Computed values

r²SCAN run on Ti19Si8 (Cmmm) finished: bulk modulus = 138 GPa
r²SCAN run on Ti2WCo (P4/mmm) finished: bulk modulus = 177 GPa
r²SCAN run on CaMg2N2 (P-3m1) finished: bulk modulus = 111 GPa
r²SCAN run on Na2AlSi3ON5 (P31) finished: bulk modulus = 179 GPa
r²SCAN run on TiNi5Al2 (Cmmm) finished: bulk modulus = 186 GPa
r²SCAN run on Nb2CS MAX phase (P63/mmc) finished: bulk modulus = 197 GPa
r²SCAN run on Ca4Bi2O9 (R-3c) finished: bulk modulus = 87 GPa
GGA-PBEsol run on HfTi3O (Pm-3m) finished: bulk modulus = 156 GPa
r²SCAN run on BaC6 (P63/mmc) finished: bulk modulus = 147 GPa
r²SCAN run on Ta3W (Immm) finished: bulk modulus = 226 GPa
r²SCAN run on TaRe2Si (Fm-3m) finished: bulk modulus = 299 GPa
r²SCAN run on LaYScAlO6 (P-1) finished: bulk modulus = 186 GPa
r²SCAN run on HfSi (I41/amd) finished: bulk modulus = 161 GPa
r²SCAN run on RbC8 (Fddd) finished: bulk modulus = 105 GPa
r²SCAN run on Ca2PbTiO6 (R3) finished: bulk modulus = 131 GPa
r²SCAN+rVV10 run on Sc5Ti6B10C6 (P-3m1) finished: bulk modulus = 221 GPa